Computed values

SnZnCu2STe3 [P1] / PBEsol / mean atomic volume: 26 Å³/atom
Ge3Si5 [Cmm2], at 4 GPa / CHGNet 0.3.0 (machine-learned potential) (remark: without LO-TO splitting) / ω_max(Γ): 451 cm-1
Sn8CuAu [C222] / SevenNet-0 (machine-learned potential) / formation energy per atom: 0.0 eV per atom
ScBN2 [R3m] / PBEsol (remark: without LO-TO splitting) / ω_max(Γ): 978 cm-1
cubic barium titanate / PBE0 / computed bandgap energy: 3.9 eV; vs expt.: band gap = 3.41 eV (thermal gap from high-temperature equilibrium conductivity (above 600 C), conductivity minimum vs PO2)
AsAlNSb [P3m1] / PBE (remark: without LO-TO splitting) / ω_max(Γ): 635 cm-1
rock-salt titanium nitride [Fm-3m], +0.75% uniaxial strain along [110] / GFN1-xTB (tight binding) (remark: without LO-TO splitting) / ω_max(Γ): 294 cm-1
TaBiFeKO6 [P4mm] / LAK / magnetic moment: 0.3 μB per atom
Pb2ScKO6 [Amm2] / LDA (remark: doubtful) / N(E) within ~0.2 eV of E_F: 0.122 states/eV per atom
Cd3AlGaSnO8 [Cm], +2% biaxial strain in the (010) plane / PET-OMAD-S+D3(BJ) (machine-learned potential) / mean atomic volume: 13 Å³/atom
Mn3NiN (manganese nickel nitride) [P4/mmm] / PBE / N(E) within ~0.2 eV of E_F: 0.877 states/eV per atom / spin polarization near E_F: 54.27 % / maximum local spin moment: 2.754 Bohr magnetons
ZnCdGeO4 [Imma] / MACE-MPA-0 (machine-learned potential) (remark: without LO-TO splitting) / ω_max(Γ): 684 cm-1
NbRuN2 [P2/m] / LDA / ⟨d_NN⟩ (Ru site, 6-fold coordination): 2.125 Å
NbTiSr2O6 [P4/mmm] / TPSS / mean atomic volume: 13 Å³/atom
rock-salt AgCl [Fm-3m] / PBE / CBM effective mass: 0.27 m_0; vs expt.: electron mass = 0.43 m_e (polaron)
sphalerite zinc selenide, -2.25% biaxial strain in the (110) plane / rSCAN / strain energy: 9.141 meV/atom / mean biaxial stress (tension positive): -2.949 GPa
NbTaO5 [Immm], at 1.5 GPa / AM05 / computed E_g (direct): 1.924 eV
Sn3HfO8 [Pmmm], on the lattice of HfZr3O8 / PBEsol / average nearest-neighbour interatomic distance: 2.187 Å / ⟨d_NN⟩ (Sn site, 8-fold coordination): 2.192 Å
AlGaAu [F-43m] / revPBE / formation energy per atom: -0.3 eV per atom
AlGa4P5 [I-4m2] / rSCAN / computed bandgap energy: 1.9 eV
Si3C2Ge [Cm], +0.75% biaxial strain in the (001) plane / GFN1-xTB (tight binding) / mean atomic volume: 15 Å³/atom
CGe2Si5 [R3m] / PBE / computed bandgap energy: 0.0 eV
zinc-blende FeN [F-43m], +0.8% uniaxial strain along [110] / PET-OMat-S (machine-learned potential) / lowest zone-center optical phonon frequency (negative if imaginary): 604.7 cm-1
KY2AgO4 [C2/m] / PBEsol / mean atomic volume: 15 Å³/atom